With ωB97M-V//ωB97X-D3(BJ), we obtain for the gas-phase dissociation SnF4(thf) → SnF3(thf) + F (thf: tetrahydrofuran) (remark: not checked against measurements) a bond strength (BDE, 0 K) of 4.79 eV. With CCSD(T)//ωB97X-D3(BJ), we obtain for the gas-phase dissociation SiClBr3 → SiClBr2 + Br (remark: not checked against measurements) a bond strength (BDE, 0 K) of 3.80 eV. Calculations on bond scission in a free AuCl(N2) molecule to form AuCl and N2 with CCSD(T)//ωB97X-D3(BJ) (remark: not checked against measurements) yield a bond strength (BDE, 0 K) of 1.19 eV. With ωB97M-V//ωB97X-D3(BJ), we obtain for the gas-phase dissociation Zr(OMe)4 → Zr(OMe)3 + OCH3 (remark: not checked against measurements) a bond strength (BDE, 0 K) of 4.81 eV.